InY6Li (space group P-6m2, no. 187) / GGA-PBE / mean atomic volume 29.4 Å³/atom
NbSeTe, 2D sheet / GGA-PBE / D(E) averaged from about 0.2 eV below to about 0.2 eV above E_F 1.032 states/eV per atom / average two-dimensional elastic modulus E_2D 68.90 N/m
Zr2TiTaSi8 (space group P2), +2.25% shear strain between [100] and [010] / GGA-PBEsol / calculated energy band gap 0.00 eV
Nb2TiWO8 (space group Cm, no. 8) / GGA-PBEsol / D(E) averaged from about 0.4 eV below to about 0.4 eV above E_F 0.318 states/eV per atom
Ag3As (space group Pmm2) / rev-vdW-DF2 / mean atomic volume 18.1 Å³/atom
Pb5SnS3Se3 (space group Cm, no. 8) / PET-MAD-S 1.6 (machine-learned potential) / Hill shear modulus 23.89 GPa / modulus of elasticity (Hill average) 61.77 GPa / polycrystalline Poisson's ratio ν (Hill average) 0.293 / speed of sound (longitudinal, polycrystalline) 3.319 km/s / polycrystalline transverse sound velocity 1.797 km/s / Θ_D (elastic) 197.0 K
ordered KCl0.5Br0.5 (space group R-3m, no. 166) / GGA-PBEsol / mean atomic volume 32.4 Å³/atom
SrCaHf2O6 (space group P4/mmm), at 6 GPa / PET-MAD-S 1.6 (machine-learned potential) / mean atomic volume 13.3 Å³/atom
ordered Cd0.5Zn0.5PS3 (space group C2, no. 5), +2% biaxial strain parallel to (001) / PBE+D3(BJ) / maximum distance from Zn to its first-shell neighbors 2.597 Å / (001) out-of-plane strain -0.791 %
ordered LaAg2In0.5Ga0.5 (space group R-3m, no. 166) / PET-MAD-S 1.6 (machine-learned potential) (remark: without LO-TO splitting) / maximum zone-center phonon frequency (no LO-TO splitting) 138 cm-1
BN (space group Fmm2) / non-SCC DFTB+LJ (tight binding) (remark: doubtful: it includes the strain energy of another functional's geometry) / E − E(P63/mmc) 3.21 meV atom⁻¹
AgPt2AsO4 (space group Immm, no. 71) / GGA-PBE / D(E) averaged from about 0.2 eV below to about 0.2 eV above E_F 0.804 states/eV per atom
LiAgF2 (space group Cm) / PET-MAD-S 1.6 (machine-learned potential) / formation energy -2.13 eV per atom
Cu3GeO4 (space group Cm, no. 8) / rVV10 / D(E) averaged from about 0.2 eV below to about 0.2 eV above E_F 0.691 states/eV per atom / spin polarization near the Fermi level -4.25 % / highest spin moment of any atom 0.395 Bohr magnetons
Se5Te (space group C2, no. 5) / r2SCAN+D3(BJ) / effective mass of electrons 0.10 m₀
ordered Hf0.5Zr0.5O2 (space group P-4m2, no. 115), +1.6% biaxial strain parallel to (001) / LDA (remark: doubtful) / directional harmonic mean hole mass ⟨1/m_h*⟩⁻¹ 1.423 m₀